First-principles data

According to PBEsol, HfTi2Rh2NiAl3 in Amm2 has a ΔE$_f$ of -0.73 eV/atom.

At the HSE06 level, TaNb2Au6 in R-3m (at 6 GPa) shows a lowest zone-centre optic mode frequency (negative when imaginary) of 52.08 cm^-1.